At the r2SCAN level, an O atom (bonded to 3 Ga; 2.07 Å from the defect) at an O vacancy (charge +2; the missing O was bonded to 3 Ga; nearest metals Ga at 1.7 Å, Ga at 2.0 Å, Ga at 2.8 Å, Ga at 3.3 Å and Ga at 3.3 Å) in amorphous-phase Ga₂O₃ (remark: such values missed their lab check; a learned potential made the glass; includes a lasting rearrangement of the glass) shows a nuclear quadrupole coupling constant C_Q of ¹⁷O of 6.32 MHz and an EFG asymmetry parameter η of 0.54.
At the r2SCAN level, an O atom (neighbours Ga at 1.90 Å (which has 4 O), Ga at 1.91 Å (4 O), In at 2.12 Å (5 O); 2.14 Å from the defect) at an O vacancy holding one H (charge +1; as H on metal; the missing O was bonded to 1 In and 2 Ga; nearest metals Ga at 1.7 Å, Ga at 1.8 Å, In at 2.6 Å, Ga at 3.3 Å and In at 3.7 Å) in amorphous In-Ga-O with In:Ga = 1:5 (remark: such values missed their lab check; a learned potential made the glass) shows a nuclear quadrupole coupling constant C_Q of ¹⁷O of 6.83 MHz and an EFG asymmetry parameter η of 0.28.
According to r2SCAN, an O atom (bonded to 2 Ga and 1 Zn; 3.55 Å from the defect) at interstitial H (charge -1; as a hydroxyl; nearest metals Zn at 2.2 Å, Ga at 2.5 Å, Zn at 2.5 Å, Zn at 2.7 Å and Ga at 3.0 Å) in amorphous Ga-Zn-O with Ga:Zn = 1:1 (remark: such values missed their lab check; a learned potential made the glass; metals trap two of the electrons) has a nuclear quadrupole coupling constant C_Q of ¹⁷O of 5.44 MHz and an EFG asymmetry parameter η of 0.41.
According to HSE06 on r²SCAN geometries, an O atom (bonded to 1 Ga and 2 Zn; 3.11 Å from the defect) at interstitial H (charge -1; as a hydroxyl; nearest metals Ga at 2.3 Å, Ga at 2.4 Å, Ga at 2.6 Å, Ga at 2.7 Å and Zn at 3.1 Å) in amorphous Ga-Zn-O with Ga:Zn = 5:1 (remark: such values missed their lab check; a learned potential made the glass; metals trap two of the electrons) has a nuclear quadrupole coupling constant C_Q of ¹⁷O of 5.19 MHz.
According to r2SCAN, an O atom (bonded to 4 In; 3.61 Å from the defect) at an O vacancy (charge +2; the missing O was bonded to 3 In; nearest metals In at 2.5 Å, In at 2.6 Å, In at 2.6 Å, In at 3.4 Å and In at 3.4 Å) in amorphous In-Zn-O with In:Zn = 5:1 (remark: such values missed their lab check; a learned potential made the glass) has a nuclear quadrupole coupling constant C_Q of ¹⁷O of -3.09 MHz and an EFG asymmetry parameter η of 0.80.
According to r2SCAN, an O atom (bonded to 3 Ga; 3.39 Å from the defect) at an O vacancy (charge 0; the missing O was bonded to 1 In, 1 Ga and 1 Zn; nearest metals In at 1.8 Å, Ga at 2.0 Å, Zn at 2.2 Å, In at 3.3 Å and In at 3.5 Å) in amorphous In-Ga-Zn oxide (In:Ga:Zn = 2:3:1) (remark: such values missed their lab check; a learned potential made the glass; includes a lasting rearrangement of the glass) has a nuclear quadrupole coupling constant C_Q of ¹⁷O of 6.12 MHz and an EFG asymmetry parameter η of 0.21.
According to LAK on r²SCAN geometries, an O atom (bonded to 2 In, 1 Ga and 1 Zn; 3.20 Å from the defect) at an O vacancy holding two H (charge +2; as one H on metal and a hydroxyl; the missing O was bonded to 1 In, 1 Ga and 1 Zn; nearest metals Zn at 1.9 Å, Ga at 2.1 Å, In at 2.9 Å, Ga at 3.3 Å and Ga at 3.3 Å) in amorphous phase of In-Ga-Zn-O with 1:2:1 cation stoichiometry (remark: such values missed their lab check; a learned potential made the glass) has a nuclear quadrupole coupling constant C_Q of ¹⁷O of -3.43 MHz.
According to HSE06 on r²SCAN geometries, an O atom (bonded to 1 In and 2 Ga at 1.85 to 2.21 Å) in amorphous In-Ga-O with In:Ga = 1:2 (defect-free, quenched sample 8) (remark: such values missed their lab check; a learned potential made the glass) has a nuclear quadrupole coupling constant C_Q of ¹⁷O of 5.09 MHz.
At the HSE06 on r²SCAN geometries level, an O atom (bonded to 2 Ga and 1 Zn; 2.62 Å from the defect) at interstitial H (charge -1; as H on metal; nearest metals Zn at 1.7 Å, Ga at 1.7 Å, Ga at 3.2 Å, Ga at 3.3 Å and Ga at 3.4 Å) in amorphous Ga-Zn-O with Ga:Zn = 2:1 (remark: such values missed their lab check; a learned potential made the glass; usually not the lowest form at this charge; includes a lasting rearrangement of the glass) shows a nuclear quadrupole coupling constant C_Q of ¹⁷O of 5.70 MHz.
At the HSE06 on r²SCAN geometries level, an O atom (bonded to 2 In and 1 Ga at 1.80 to 2.31 Å) in amorphous phase of In-Ga-Zn-O with 4:1:1 cation stoichiometry (defect-free, quenched sample 6) (remark: such values missed their lab check; a learned potential made the glass) shows a nuclear quadrupole coupling constant C_Q of ¹⁷O of 2.17 MHz.
At the r2SCAN level, an O atom (bonded to 2 In and 1 Ga at 1.87 to 2.10 Å) in amorphous In-Ga-O with In:Ga = 2:1 (defect-free, quenched sample 4) (remark: such values missed their lab check; a learned potential made the glass) shows a nuclear quadrupole coupling constant C_Q of ¹⁷O of 5.23 MHz and an EFG asymmetry parameter η of 0.42.
According to HSE06 on r²SCAN geometries, an O atom (bonded to 1 Ga and 3 Zn at 1.87 to 2.09 Å) (the lower in coupling of 2 such) in amorphous Ga-Zn-O with Ga:Zn = 1:5 (defect-free, quenched sample 4) (remark: such values missed their lab check; a learned potential made the glass) has a nuclear quadrupole coupling constant C_Q of ¹⁷O of 2.29 MHz.